First-principles data

- GaLiO4Zn2 (I-42m), silver at the zinc position (Ag_Zn), 1 out of 8: AM05 net spin moment of the cell 0.999 μB, largest spin moment on one atom 0.306 μB
- KO6RuTe(11-20) surface (P312), 5.2 Å thick film: HSE06 hybrid DFT (remark: not the ground state) largest spin moment on one atom 0.441 μB
- Ti5Nb3CN7 (Cm), Ta substituting for Nb (site 2 of 2), 1 in 6: r2SCAN meta-GGA lattice constant a 6.085 Å, lattice constant b 8.646 Å, lattice constant c 6.109 Å, mean distance from the doped site to its 6 nearest neighbours 2.159 Å, change in volume per atom -0.068 %
- Al5As6In (R3), neutral missing arsenic atom (v_As) (site 1 of 4), 24-atom simulation cell: r2SCAN meta-GGA largest spin moment on one atom 0.084 μB
- N2STh2 (P-3m1), arsenic at the sulfur position (As_S), 1 out of 6: mBEEF net spin moment of the cell 0.935 μB, largest spin moment on one atom 0.183 μB
- Br6CdV2, neutral missing bromine atom (Va_Br) (next to 1 Cd and 2 V) in a sheet, 27-atom simulation cell: HSE06 hybrid DFT (remark: not the ground state; doubtful) ionization energy 6.57 eV
- ClCsF6 (R-3), neutral native fluorine interstitial (F_i), relative to the pure elements, supercell of 24 atoms: r2SCAN+D3(BJ)-ATM (remark: doubtful: it includes the strain energy of another functional's geometry) defect formation energy 0.47 eV
- Ga2In2SSe3 (Pm): r2SCAN+D3(BJ) mean electron mass 0.17 m_e
- CeS4Sn (P4/mmm): r2SCAN meta-GGA calculated band gap 0.00 eV
- Ca2HfIr3 (P63/mmc), (10-10) surface, 14.7 Å film: HSE06 hybrid DFT (remark: doubtful: it includes the strain energy of another functional's geometry) surface energy 1.40 J/m2
- Cu2Si2Sr(100) surface (I4/mmm), 8.3 Å thick film: HSE06 hybrid DFT calculated band gap 0.00 eV
- V2Pd3 (P21/m): DFT (PBEsol) density of states within about 0.4 eV of the Fermi level 1.252 states/eV per atom